Computed values

indium monophosphide [No. 216] (under (111)[11-2] shear, all other stress components relaxed) was studied in DFT-r2SCAN, where its elastic strain energy per atom at a shear strain of 42% equals 231.3 meV/atom and its elastic strain energy per atom at a shear strain of 45.5% equals 257.9 meV/atom.

a superlattice of alternating (111) layers of perovskite SrTiO₃ and CaTiO₃ (repeated bilayers of 2 and 2 cation planes, free of stress, P1 symmetry, pseudocubic axes a, b, c from shortest to longest) was studied in PBEsol on r²SCAN+rVV10 geometries (remark: not checked against measurements), where its average a-axis dynamical effective charge of strontium equals 2.47 e, its ⟨Z*bb⟩ of Sr equals 2.52 e, its mean cc component of the Born effective charge tensor of Sr equals 2.52 e, its average a-axis dynamical effective charge of calcium equals 2.47 e, its ⟨Z*bb⟩ of Ca equals 2.50 e and its mean cc component of the Born effective charge tensor of Ca equals 2.49 e.

Mg/Hf co-substituted wurtzite AlN with cation-site fractions of 8.33% Mg and 8.33% Hf ((0001)-oriented film at -1% biaxial strain, single Al₄₀Mg₄Hf₄N₄₈ special quasirandom structure) was studied in r²SCAN+rVV10 (remark: not checked against measurements), where its open-circuit longitudinal sound velocity along the c axis equals 9.38 km/s.

Within PBEsol on r²SCAN+rVV10 geometries, an unsupported r-HfO₂(111) film (R3, 5 cation layers) (positive termination with F⁻ attached, negative termination with O substituted by F, 1 of each per 44 Å² in-plane cell, indices in the 5.1 × 5.1 × 5.1 Å basis) (remark: not checked against measurements) is found to have a bulk energy difference ΔE, parent phase minus monoclinic (P21/c) phase of 192.5 meV per cation.